r²SCAN+rVV10 run on TiGeNbTe4 (space group #160) finished: heat of formation = -0.4 eV per atom
r2SCAN run on Ir2O3F (space group P321) finished: mean atomic volume = 11 Å^3/atom
r²SCAN+U run on VZn3O5 (space group #63) (remark: the magnetic order is undecided) finished: maximum local magnetic moment = 1.32 Bohr magnetons, J_s = 0.17 T, unsigned degree of spin polarisation at E_F = 47 %, energy advantage of parallel spin alignment over the best alternative arrangement = 0.0 meV per magnetic atom
r2SCAN run on Os3U2Si(10-12) (space group #194) finished: surface formation energy = 2.1 J m-2
r2SCAN run on wurtzite mercury selenide(10-12) (space group #186) finished: surface formation energy = 0.2 J m-2
PBEsol run on GaMn2N (space group #194) finished: mass density = 7.55 g/cm3, decomposition energy (negative if stable) = 52 meV per atom
PBEsol run on PtTa5C4 (space group #194) finished: heat of formation = -0.7 eV per atom
r2SCAN run on AlPtLa (space group #187) finished: modulus of rigidity = 14 GPa, Young's modulus of elasticity = 40 GPa
r2SCAN run on NiCoLa12Sb10Te2 (space group #25) finished: theoretical band gap = 0.0 eV
r²SCAN+DMFT at 600 K with a fixed double counting, paramagnetic run on Ni2Pd3 (space group R-3m) finished: E_g (DMFT, paramagnetic) = 0.0 eV, largest unscreened (instantaneous) local moment along one axis within DMFT = 1.05 Bohr magnetons, largest long-lived local moment along one axis in paramagnetic DMFT = 0.70 Bohr magnetons
r2SCAN run on TaYSrBaO6 (space group #146) finished: net spin moment = 0.0 Bohr magnetons per atom
r2SCAN run on Co2O(PO4) (space group C2/c) finished: mean atomic volume = 11 Å^3/atom